ordered Zr0.5Ti0.5Se2 (space group P2/m, #10) was studied in optB86b-vdW, where its exfoliation energy normalised by in-plane area equals 25.5 meV Å⁻².
Within r²SCAN, Cu1 Nb2 P1 S2 (space group P-6m2, #187) is found to have a magnetization M of 0.00 μB/atom.
Li2Hf(CN2)3 (space group R-3c) was studied in r²SCAN, where its formation energy per atom equals -0.72 eV atom⁻¹.
thallium(I) oxide (Tl2O) (space group R-3m, #166) was studied in r2SCAN+rVV10, where its magnetization M equals 0.00 μB/atom.
the Au2 Nb1 (10-12) surface (space group P6/mmm, #191) was studied in r²SCAN, where its surface energy γ equals 1.72 J/m^2.
the H3C–Si(μ-NH)Si–CCH dimer structure strained by +1.5% was studied in VASP (PBE, half hole), where its N(1s) core-electron binding energy shift equals -1.24 eV and its ΔEB(Si 2p) of the right atom equals 1.09 eV.
Within r²SCAN, As1 La1 Te1 (space group P2_1/m, #11) (without spin polarization) is found to have a calculated E_gap of 0.00 eV.
the Ag1 S1 (100) surface (space group Fm-3m, #225) was studied in r²SCAN, where its surface energy γ equals 0.37 J/m^2.